Calculated properties

r²SCAN+rVV10//rev-vdW-DF2 gives the reaction SiH4* + F* → SiH3* + HF* on Si-terminated TaSi2(10-12) precovered with 15.7 F per nm² (supercell area of 1.53 nm²) (remark: the same calculation in rev-vdW-DF2 missed its lab check on clean surfaces' barriers; the layer has a lower arrangement that the search missed; the surface itself rearranges; the layer rearranges into a lower form than its reference; the search may have missed a lower arrangement of the layer; may include a further rebuilding of the surface; a lower path, on which other bonds change too, may exist; it binds differently on the clean surface) a TS energy shift, covered minus clean surface, gas-referenced of 1.15 eV.